GAM gives the (010) surface of Hg2Zn3Se4Te in Imm2 (8.4 Å film) (remark: doubtful: it includes the strain energy of another functional's geometry) a surface energy of 0.15 J/m2.
SevenNet-l3i5 (machine-learned potential) predicts that the Sc2NO (001) surface in C2/c, #15 (11.1 Å film) has a surface energy of 0.81 J/m2.
DFT-HSE06 predicts that the (100) surface of LaVO3 in Pnma (11.0 Å film) (remark: not the ground state) has a largest spin moment on one atom of 1.594 μB.
DFT-PBEsol predicts that Ta2VO6 in C2/m, #12 has a largest spin moment on one atom of 2.038 μB.
HISS gives the (110) surface of Pb3SnSe3Te in P4mm (6.3 Å film) a calculated smallest direct gap of 1.272 eV.
DFT-r2SCAN gives the NbCoSi (001) surface in P4/nmm, #129 (12.3 Å film) a density of states within about 0.2 eV of the Fermi level of 0.445 states/eV per atom.
DFT-PBEsol predicts that a neutral vacancy on the nitrogen sublattice (V_N) (next to 2 Al and 2 In) in ordered In0.75Al0.25N in Amm2, #38 (32-atom cell) has a calculated widest gap near the Fermi level of 0.928 eV and a calculated gap between filled and empty levels of 0.000 eV.
DFT-HSE06 predicts that the (110) surface of CaBiS2Br in C2/m (7.7 Å film) has a mean distance to the nearest neighbour of 2.628 Å, a distance between the film's outermost nuclei of 6.772 Å and a shortest distance between two atoms of 2.482 Å.
DFT-r2SCAN predicts that the CoPS (110) surface in P21/c, #14 (11.3 Å film) has an ionization energy of 4.96 eV.
r2SCAN+SOC predicts that Sb substituting for P (8-fold site) in La2ScRh4P3 in P-4m2 (1 in 12) has a substitution energy of 0.49 eV.
DFT-HSE06 predicts that the SrNi2P2 (100) surface in I4/mmm, #139 (11.7 Å film) has a calculated band gap of 0.00 eV. Measurements on bulk SrNi2P2 (phase not stated) find a band gap of 0 eV (a metal, no gap).
N12 predicts that Fe8Al2Si in C2/m has a net magnetic moment of 0.98 μB/atom.
DFT-PBEsol predicts that a neutral Si interstitial in Sr2Zn3Ga4Si in P-4m2 (30-atom cell) has a density of states within about 0.4 eV of the Fermi level of 0.301 states/eV per atom.
DFT (LDA) gives an iodine-on-bromine substitution (I_Br) (4-fold site) in CsLi2Br3 in P-4m2, #115 (1 in 24) (remark: doubtful: it includes the strain energy of another functional's geometry) a substitution energy of 0.65 eV.
DFT-HSE06 gives a bismuth-on-magnesium substitution (Bi_Mg) in α-PbO2-type MgF2 (1 in 8) a lattice constant a of 4.595 Å, a lattice constant b of 5.746 Å, a lattice constant c of 5.333 Å, a mean distance from the doped site to its 6 nearest neighbours of 2.381 Å and a change in volume per atom of 8.737 %.
AM05 gives the MnAl (101) surface in I41/amd, #141 (6.6 Å film) a net magnetic moment of 1.47 μB/atom.